PBEsol gives AlBAs2 (space group P-4m2) (ε_biax = -1% in the (100) plane) a lowest optical phonon at the zone centre (negative if imaginary) of 66.97 cm⁻¹, a mean lattice thermal conductivity at 300 K of 35.44 W/(m K), a lattice thermal conductivity across the c axis at 300 K of 43.20 W/(m K), a lattice thermal conductivity along the c axis at 300 K of 19.93 W/(m K) and a mean lattice thermal conductivity at 300 K with a single isotope of each element of 36.20 W/(m K).

AM05 predicts that ordered Ge0.625Sn0.375 (space group R3m) has a volume of 27.9 Å³ per atom.